{"compound": "interstitial Zn near the interface of a-SiO2 on a-InGaZnO4 (interface model 2)", "system": "3.9 Å into the amorphous SiO2 from interface 2, bonded to 3 O at charge +2, unbonded at charge 0, Fermi level at the VBM of amorphous InGaZnO4, against hcp Zn", "method": "HISS", "remark": "one site in one model; a hybrid's energy for a metal is a doubtful reference; not checked against measurements", "formation energy for a defect charge of +1 [eV]": -2.34, "formation energy for a defect charge of 0 [eV]": 1.74}
{"compound": "bimolecular gas-phase exchange WBr5 + Al(CH3)2Cl → WBr4Cl + Al(CH3)2Br", "method": "collision-limit rate theory on r²SCAN-D4//ωB97X-D3(BJ)", "remark": "not checked against measurements; no saddle was found, and the real rate may be far lower; strong spin-orbit coupling is left out", "upper-bound log₁₀[k_∞(100 °C)/(cm³ molec⁻¹ s⁻¹)]": -9.9, "upper-bound log₁₀[k_∞(200 °C)/(cm³ molec⁻¹ s⁻¹)]": -9.9, "upper-bound log₁₀[k_∞(300 °C)/(cm³ molec⁻¹ s⁻¹)]": -9.8, "upper-bound log₁₀[k_∞(400 °C)/(cm³ molec⁻¹ s⁻¹)]": -9.8}